Task: estimate the r2SCAN meta-GGA result for a Li3Rh3Pd2In2(10-11) slab [No. 166].
Answer: surface formation energy 1.4 J/m2

Q: What does r2SCAN meta-GGA give for the (110) surface of YAu4 [I4/m]?
A: The surface formation energy is 1.1 J/m2.

Task: estimate the r2SCAN meta-GGA result for the (132) surface of Y3Ni2RhSb3 [Imm2] (no spin).
Answer: surface formation energy 1.3 J/m2

Task: estimate the r2SCAN meta-GGA result for a LaNdWO6(116) slab [No. 110].
Answer: surface formation energy 0.7 J/m2

Q: What does r2SCAN meta-GGA give for a Ta3IrAl2(20-21) slab [No. 191]?
A: The surface formation energy is 2.4 J/m2.

Task: estimate the r2SCAN meta-GGA result for a La2Mn2Ni15(0001) slab [No. 166].
Answer: surface formation energy 1.8 J/m2

Task: estimate the r2SCAN+rVV10 result for a C3F4(010) slab [No. 60].
Answer: surface formation energy 0.2 J/m2

Q: What does r2SCAN meta-GGA give for a ScHfRe3Al(10-17) slab [No. 160]?
A: The surface formation energy is 2.5 J/m2.